Calculated properties

HgIn₄Sb₄Se [R3m] by PET-OMat-S (machine-learned potential) => K_0 39 GPa